Simulation summary

[revPBE] YAl2InN4 in Pmmm (remark: doubtful: the cell and its end members may not have kept one structure): mixing energy relative to Y₃InN₄ and Al₃InN₄ in the Pmmm structure = 252.0 meV/atom